Computed values

1. low quartz (SiO2), defect pair of an aluminum-for-silicon substitution and a nitrogen-for-oxygen substitution, charge +1, spin 1/2, about C1 symmetry, nucleus: O with 1 N at 1.34 Å and 1 Si at 1.73 Å, 1.34 Å from the atom with the most spin: DD-PBE0 on HSE06 geometries isotropic ¹⁷O hyperfine coupling a -41.4 MHz, axial ¹⁷O hyperfine coupling b (A∥ = a + 2b) -47.1 MHz, quadrupole coupling eQVzz/h of ¹⁷O -13.5 MHz, net spin on the atom (in its Voronoi cell) 0.247 electrons
2. baddeleyite-type HfO2, manganese-for-hafnium substitution, charge -1, spin 2, about C1 symmetry, nucleus: O with 3 Hf at 2.06 to 2.11 Å, 2.72 Å from the atom with the most spin: PBEsol on HSE06 geometries isotropic ¹⁷O hyperfine coupling a -2.44 MHz, axial ¹⁷O hyperfine coupling b (A∥ = a + 2b) -1.15 MHz, quadrupole coupling eQVzz/h of ¹⁷O 1.75 MHz, net spin on the atom (in its Voronoi cell) 0.022 electrons